Computed values

DFT-PBE predicts that hexagonal Ni6ScAsP3 (P-6m2) has a ρ_calc of 6.783 g cm⁻³, a mean distance to the closest neighbouring atom of 2.325 Å, a lattice parameter along the a axis of 6.706 Å, a c-axis lattice parameter of 3.551 Å and an avg. 1NN shell distance (Ni site) of 2.491 Å. DFT-PBE gives tetragonal InYN2 (P4/nmm) a ρ_calc of 6.893 g cm⁻³, a mean distance to the closest neighbouring atom of 2.309 Å, a lattice parameter along the a axis of 3.443 Å, a c-axis lattice parameter of 9.421 Å and an avg. NN distance at the Y site (6 neighbors) of 2.421 Å. DFT-PBE predicts that tetragonal WO3 (P4/nmm) has a ρ_calc of 6.707 g cm⁻³, a mean distance to the closest neighbouring atom of 1.839 Å, a lattice parameter along the a axis of 5.361 Å, a c-axis lattice parameter of 3.995 Å and a min. NN distance for W of 1.765 Å. As measured, it has a = 5.25, c = 3.915 Å (tetragonal, above 700 °C). As measured, WO3 (P21/c) has a density of 7.16 g/cm³. DFT (LDA) predicts that cubic BiNaLi2 (Fm-3m) has a ρ_calc of 5.194 g cm⁻³, a mean distance to the closest neighbouring atom of 2.944 Å, a lattice parameter along the a axis of 6.800 Å and an avg. NN distance at the Na site (8 neighbors) of 2.944 Å. PBE+D3(BJ) predicts that hexagonal NbScAs2Cl2 (P-6m2) has a ρ_calc of 4.995 g cm⁻³, a mean distance to the closest neighbouring atom of 2.663 Å, a lattice parameter along the a axis of 3.142 Å, a c-axis lattice parameter of 13.94 Å and an avg. NN distance at the Sc site (12 neighbors) of 2.968 Å. DFT-PBEsol gives tetragonal Sc2YLaO6 (P4/mmm) a ρ_calc of 5.361 g cm⁻³, a mean distance to the closest neighbouring atom of 2.165 Å, a lattice parameter along the a axis of 5.660 Å, a c-axis lattice parameter of 4.000 Å and an avg. NN distance at the Sc site (6 neighbors) of 2.001 Å. DFT-PBE predicts that gamma′-Co3Ti has a ρ_calc of 7.985 g cm⁻³, a mean distance to the closest neighbouring atom of 2.547 Å, a lattice parameter along the a axis of 3.602 Å and an avg. NN distance at the Ti site (12 neighbors) of 2.547 Å. Experiment gives Co3Ti (Pm-3m) a = 3.613 Å (cubic). DFT-PBEsol predicts that Mo2Cr2CN3 (P-6m2) (P-6m2 order with 15% unlike pairs) has a ρ_calc of 8.058 g cm⁻³, a mean distance to the closest neighbouring atom of 2.070 Å, a lattice parameter along the a axis of 2.794 Å and a c-axis lattice parameter of 21.34 Å. DFT-PBE gives monoclinic AgLi2Br3 (C2/m) a ρ_calc of 4.434 g cm⁻³, a mean distance to the closest neighbouring atom of 2.781 Å, a lattice parameter along the a axis of 6.929 Å, a length of lattice vector b of 11.99 Å, a c-axis lattice parameter of 6.921 Å and a β (conventional cell) of 109.6 °. DFT-PBE gives rhombohedral ordered Ge1.5Si1.5N4 (R-3m) a ρ_calc of 5.269 g cm⁻³, a mean distance to the closest neighbouring atom of 1.849 Å, a lattice parameter along the a axis of 5.695 Å, a c-axis lattice parameter of 13.94 Å and an avg. NN distance at the Ge site (6 neighbors) of 1.993 Å. DFT-PBEsol gives fcc Au (biaxially strained by +1.6% in the (001) plane) a ρ_calc of 19.20 g cm⁻³, a mean distance to the closest neighbouring atom of 2.868 Å, a shortest Au–neighbor distance in the first coordination shell of 2.868 Å, a longest Au bond length in the first coordination shell of 2.931 Å and a strain perpendicular to the (001) plane of -2.845 %. Measurements on unstrained Au (fc cubic, Fm-3m) find a density of 19.3 g/cm³ (293 K). DFT-r2SCAN gives 6H-ZnS (P63mc) (started as P63mc (form 2)) a ρ_calc of 4.136 g cm⁻³, a mean distance to the closest neighbouring atom of 2.333 Å, a lattice parameter along the a axis of 3.809 Å, a c-axis lattice parameter of 18.68 Å and a min. NN distance for Zn of 2.332 Å. When it is measured, the density is 4.099 g/cm³ (6H) and a = 3.82, c = 18.72 Å (6H). DFT-r2SCAN predicts that rhombohedral K2HN (R3m) has a ρ_calc of 1.885 g cm⁻³, a mean distance to the closest neighbouring atom of 1.791 Å, a lattice parameter along the a axis of 4.873 Å, a c-axis lattice parameter of 11.98 Å and an avg. 1NN shell distance (K site) of 3.001 Å. DFT-PBE gives orthorhombic LaOH (Fddd) a ρ_calc of 4.914 g cm⁻³, a mean distance to the closest neighbouring atom of 2.410 Å, a lattice parameter along the a axis of 7.664 Å, a length of lattice vector b of 9.518 Å, a c-axis lattice parameter of 11.56 Å and an avg. NN distance at the La site (6 neighbors) of 2.414 Å. DFT-PBEsol gives cubic SnTiSr2O6 (Fm-3m) (uniaxial [110] strain of +1%) a ρ_calc of 5.748 g cm⁻³, a mean distance to the closest neighbouring atom of 2.126 Å, a shortest O–neighbor distance in the first coordination shell of 1.940 Å, a longest O bond length in the first coordination shell of 2.040 Å and an average transverse strain of -0.255 %. DFT-PBE predicts that rhombohedral W3CrN4 (R-3m) has a ρ_calc of 13.73 g cm⁻³, a mean distance to the closest neighbouring atom of 2.145 Å, a lattice parameter along the a axis of 2.856 Å, a c-axis lattice parameter of 33.88 Å and an avg. NN distance at the W site (6 neighbors) of 2.209 Å.